{"compound": "Sc2 Zn1", "space_group": "P63/mmc, hexagonal", "method": "r²SCAN", "total magnetic moment per atom [μB per atom]": 0.0}
{"compound": "Ni5RhCu2", "space_group": "Immm", "method": "r²SCAN", "total magnetic moment per atom [μB per atom]": 0.5}